compound; space group; case; functional; remark; hole conductivity effective mass (directional harmonic mean) [m0]
Th2N2BrCl; P21/m; under biaxial strain of +3% in the (001) plane, other dimensions fixed; PBEsol; doubtful; 1.113
CdMg3O4; P3m1; -; PBE; -; 1.212